First-principles data

* monoclinic In3Ti9O2 [C2, no. 5]: r2SCAN plasma frequency 1.34 eV, rms band velocity at the Fermi level 1.51 ×10⁵ m/s, resistivity–mean free path product (ρλ) 44.0 ×10⁻¹⁶ Ω m², minimum plasma energy ħω_p 0.95 eV, ħω_p (max) 1.79 eV, ρ0λ along the best axis 25.5 ×10⁻¹⁶ Ω m²
* trigonal MoTa4S8 [P-3m1, no. 164]: r²SCAN+rVV10 current spin polarization 18 %
* orthorhombic Zr2CaSrO6 [Cmmm, no. 65]: r²SCAN + spin-orbit coupling valence-band spin splitting 0.00 meV, α (VB spin splitting) 0.00 eV Å, CB spin splitting 0.00 meV, conduction-band spin-splitting coefficient α 0.00 eV Å
* triclinic H3OVF6 [P-1, no. 2]: r²SCAN+rVV10 mean net atomic charge of V from Bader analysis 2.64 e, mean net atomic charge of O from Bader analysis -1.22 e, mean net atomic charge of H from Bader analysis 0.70 e, mean net atomic charge of F from Bader analysis -0.58 e
* orthorhombic Al2IrSc [Cmcm, no. 63]: r2SCAN resistivity–mean free path product along the worst axis 15.4 ×10⁻¹⁶ Ω m²
* Sc3RuIr2 [P-3m1]: r2SCAN total DOS at the Fermi energy calculated with SOC 0.39 per eV per atom, binding energy per atom relative to free atoms (SOC included) 6.12 eV atom⁻¹
* monoclinic Rh2Sr2As2N [C2/m, no. 12]: r2SCAN mean net atomic charge of Sr from Bader analysis 1.42 e, mean net atomic charge of Rh from Bader analysis -0.12 e, mean net atomic charge of As from Bader analysis -0.65 e, mean net atomic charge of N from Bader analysis -1.29 e
* triclinic C13H13N3O3 [P-1, no. 2]: r²SCAN + spin-orbit coupling valence-band spin splitting 0.00 meV, α (VB spin splitting) 0.00 eV Å, CB spin splitting 0.00 meV, conduction-band spin-splitting coefficient α 0.00 eV Å